Calculated properties

## C2 Ge1 In1 Sc4 (space group No. 187)
r²SCAN results
colour CIELAB (L*): 77
colour CIELAB (a*): 1
colour CIELAB (b*): 11
colour CIELAB (C*): 11

## Al1 O4 Sr2 (space group No. 139)
r²SCAN results
colour CIELAB (L*): 46
colour CIELAB (a*): -10
colour CIELAB (b*): 31
colour CIELAB (C*): 33

## Mg1 P1 Pt1 (space group No. 26)
r²SCAN results
colour CIELAB (L*): 72
colour CIELAB (a*): 1
colour CIELAB (b*): 1
colour CIELAB (C*): 1

## Ge4 Ir5 La2 (space group No. 69)
r²SCAN results
colour CIELAB (L*): 75
colour CIELAB (a*): 1
colour CIELAB (b*): 6
colour CIELAB (C*): 6

## Co1 La3 Sb1 (space group No. 221)
r2SCAN+rVV10 results
colour CIELAB (L*): 71
colour CIELAB (a*): -2
colour CIELAB (b*): -2
colour CIELAB (C*): 3

## Sc2Rh5P2 (space group P4/mmm)
r²SCAN results
colour CIELAB (L*): 80
colour CIELAB (a*): 5
colour CIELAB (b*): 1
colour CIELAB (C*): 5

## L21 Fe$_2$VSi
r²SCAN results
colour CIELAB (L*): 80
colour CIELAB (a*): 0.00
colour CIELAB (b*): -4
colour CIELAB (C*): 4

## Ga4 Rh3 Ru1 (space group No. 123)
r²SCAN results
colour CIELAB (L*): 74
colour CIELAB (a*): -2
colour CIELAB (b*): 0.00
colour CIELAB (C*): 2